[r2SCAN+U] inverse trirutile Mn2TeO6 (211) surface in P42/mnm: surface energy per unit area = 1.0 J m-2
[r²SCAN] NaCeS2 (10-14) surface in R-3m: surface energy per unit area = 0.6 J m-2
[r²SCAN] ScPt2Si (110) surface in Cmcm: surface energy per unit area = 1.8 J m-2
[r2SCAN+rVV10] ZnGaAsS in R3m, (11-20) surface: surface energy per unit area = 0.7 J m-2
[r²SCAN] Eu2SiS4 (011) surface in P21/m: surface energy per unit area = 0.3 J m-2
[r2SCAN+rVV10] KSrTa2O6 in P4/mmm, (201) surface: surface energy per unit area = 1.4 J m-2
[r²SCAN] Th4Ru7Sb6 (100) surface in Im-3m: surface energy per unit area = 1.5 J m-2
[r²SCAN] Sc16MgCo24Ir7 (20-1) surface in C2/m: surface energy per unit area = 1.9 J m-2
[r²SCAN] CaLaGa3OS6 (111) surface in P21: surface energy per unit area = 0.7 J m-2
[r²SCAN] CoIrBe2 (111) surface in Fm-3m: surface energy per unit area = 2.7 J m-2
[PBEsol] Co5Al3 in Cmmm, (010) surface: surface energy per unit area = 2.4 J m-2
[r²SCAN] PbIn16Ge7Te32 (123) surface in I-4 (remark: perhaps lowered by a distortion): surface energy per unit area = 0.2 J m-2
[r²SCAN] WMnB2 (001) surface in Amm2: surface energy per unit area = 3.2 J m-2
[r²SCAN] VMo (011) surface in Cmmm: surface energy per unit area = 3.3 J m-2
[r2SCAN+rVV10] TlAg2GaTe4 (121) surface in I-4: surface energy per unit area = 0.4 J m-2
[r2SCAN+rVV10] Ag3BiTe4 (100) surface in C2/m: surface energy per unit area = 0.5 J m-2
[r2SCAN+rVV10] ZnInGeAs3 in I-42d, (112) surface (remark: may be polar): surface energy per unit area = 0.9 J m-2
[r²SCAN] Li2BrCl in P4/mmm, (210) surface: surface energy per unit area = 0.2 J m-2
[r²SCAN] Li13P4N10Br3 (111) surface in Fm-3m: surface energy per unit area = 0.8 J m-2
[r²SCAN] umangite (Cu3Se2), (101) surface: surface energy per unit area = 0.4 J m-2
[r²SCAN] Sc5Ru3 (10-12) surface in P63/mcm: surface energy per unit area = 1.3 J m-2
[r2SCAN+rVV10] MgSnN2 in Pna21, (010) surface: surface energy per unit area = 1.9 J m-2
[r²SCAN] CaMgPt2P2 (11-1) surface in P-3m1: surface energy per unit area = 0.9 J m-2
[r²SCAN] BaNb2O6 (301) surface in Pmma (remark: may be polar): surface energy per unit area = 0.9 J m-2
[r2SCAN+rVV10] AgCuCdSnSe4 in I-4, (102) surface: surface energy per unit area = 0.5 J m-2
[r2SCAN+rVV10] La2Te2S (013) surface in Pnma: surface energy per unit area = 0.7 J m-2
[r²SCAN] CePt2Si2 (101) surface in P4/nmm: surface energy per unit area = 1.5 J m-2
[r2SCAN+rVV10] BaBiO(BO3) in Pnma, (100) surface: surface energy per unit area = 0.6 J m-2
[r²SCAN] KSr2Si3O8(OH) in P-1, (100) surface: surface energy per unit area = 0.6 J m-2
[r2SCAN+rVV10] In5Sn2Bi5 (101) surface in C2/m: surface energy per unit area = 0.5 J m-2
[r²SCAN] BaZn11 in I41/amd, (301) surface: surface energy per unit area = 1.1 J m-2
[r²SCAN] Gd3Ni7B2 (10-12) surface in P63/mmc: surface energy per unit area = 1.8 J m-2